Simulation summary

w-BN (No. 186) by HSE06@PBE -> theoretical widest gap near the Fermi level 6.532 eV, theoretical gap between filled and empty levels 6.532 eV; vs experimental value: BN (h-BN, P63/mmc): band gap 6.1 eV
Mg₂SnGeN₄ (No. 7), C-for-N substitution (site 4 of 4), x_C = 6.25% by PBE -> lattice constant a 5.412 Å, lattice constant b 6.850 Å, lattice constant c 5.742 Å, mean distance from the doped site to its 4 nearest neighbours 2.153 Å, change in volume per atom 1.000 %
Li3Ag (Fm-3m), neutral Li vacancy (next to 8 Li), 32-atom cell, Ag-rich by LDA -> defect formation energy 0.35 eV
ilmenite LiNbO₃(0001) surface, film 4.7 angstroms in thickness by PBEsol -> electron affinity 2.55 eV; vs experimental value: LiNbO3 (R3c): electron affinity 1.5 eV
BiSbSTe₂ (No. 160), two-dimensional structure, 1 ML by HSE03 (remark: doubtful) -> ionization energy 6.36 eV
WTiO4 (I-4m2), (100) surface, 5.9 Å film by PBE -> surface energy 1.18 J/m2
Fe₂B (iron boride) (No. 140), (101) facet, film 6.4 angstroms in thickness by PBEsol -> net moment 1.33 μB/atom
InGaN₂ (indium gallium nitride) (No. 156), (112̄0) facet, film 10.2 angstroms in thickness by PBE -> surface energy 1.17 J/m2